| formula | symmetry | case | method | remark | result |
|---|---|---|---|---|---|
| LiF₂H | P6₃/mmc | neutral missing lithium atom, 32-atom host supercell | mBEEF | - | net spin magnetic moment per cell 1 Bohr magnetons; largest local magnetic moment (spin contribution) 0.122 Bohr magnetons |
| Mo₆Ag | Fmmm | (010) face, 4.4 Å thick layer | r2SCAN | - | mean NN distance 2.550 Å; vertical distance between the film's topmost and bottommost nuclei 2.504 Å; shortest nearest-neighbor distance 2.376 Å |
| Mg₃Y₃PtSi₂ | P6̄2m | (101̄0) face, 18.6 Å thick layer | r2SCAN | - | near-Fermi-level density of states (DOS, window half-width ≈ 0.2 eV) 0.374 states/eV per atom |
| Cd₇ZnSeTe₇ | R3m | - | r2SCAN | - | calculated maximum gap around the Fermi energy 0.862 eV; calculated HOMO-LUMO gap 0.862 eV |
| Ta₂NbW₃ | Cmmm | (010) face, 13.6 Å thick layer | PBEsol | - | near-Fermi-level density of states (DOS, window half-width ≈ 0.2 eV) 0.808 states/eV per atom |
| ScCo | Pm3̄m | iridium incorporated on the cobalt sublattice, 1 in every 16 substituted | r2SCAN | - | substitutional energy -1.8 eV |
| VPd3Te8 | C2/m | Br substituting for Te (site 1 of 3), 1 in 24 | HISS | not the ground state | net spin magnetic moment per cell 7.951 Bohr magnetons; largest local magnetic moment (spin contribution) 2.566 Bohr magnetons |
| Ca₂Zn₃Ge | Pmc2₁ | (110) face, 7.6 Å thick layer | HISS | - | near-Fermi-level density of states (DOS, window half-width ≈ 0.2 eV) 0.439 states/eV per atom |
| HfSTe | P3m1 | 2D form, 2 monolayers | r2SCAN | - | calculated electronic band gap 0.2 eV |
| Mg₄Zn₄S₇Se | Pm | neutral missing sulfur atom (site 7 of 7), relative to the pure elements, supercell of 32 atoms | PBEsol | - | E_form 3.9 eV |
| NpS2 | P4/nmm | (001) surface, 14.9 Å film | PBEsol+SOC | - | work function φ 4.4 eV |
| IrO₂ | Pa3̄ | cadmium incorporated on the iridium sublattice, 12.5% Cd doping | r2SCAN+SOC | - | near-Fermi-level density of states (DOS, window half-width ≈ 0.4 eV) 0.551 states/eV per atom |